Simulation summary

With LAK on r²SCAN geometries, we obtain for an O atom (neighbours Zn at 1.95 Å (which has 5 O), Zn at 1.97 Å (4 O), In at 2.11 Å (6 O), Zn at 2.30 Å (4 O); 2.5 Å from the defect) at interstitial H (charge -1; as H on metal; nearest metals Zn at 1.7 Å, In at 1.9 Å, Zn at 3.0 Å, Ga at 3.3 Å and Ga at 3.5 Å) in amorphous InGaZnO4 of low density (5.53 g/cm³) (remark: such values missed their lab check; a learned potential made the glass; usually not the lowest form at this charge; the sign means little, as η is near 1) a quadrupole coupling C_Q of ¹⁷O of 2.28 MHz and a field-gradient asymmetry η of 0.98.